According to RPBE//r²SCAN+rVV10, the reaction Si2H5* → SiH(SiH3)* + H* (decomposition of an adsorbed fragment; the group's H moves to a surface Si atom that is three or more bonds from its site, and its Si atom bonds to a surface Si atom that is bonded to its site) at the two atoms of one dimer (Si-Si2H5 and Si-H) on Si0.5Ge0.5(001)-(2×1) at the Si in-plane lattice parameter (ε = −2.0%), otherwise clean (periodic surface cell, 2.36 nm²) (remark: not checked against measurements; one random arrangement of the alloy) has a reaction energy of 0.68 eV.

At the optB88-vdW//rev-vdW-DF2 level, Mo(NH)I(ad) → MoNI(ad) + H(ad) on β-Mo2N(001) (Mo/N-terminated) (remark: this method puts whole depositions too far uphill; the program warned about an electronic state) shows a reaction energy (each species adsorbed separately) of -0.02 eV.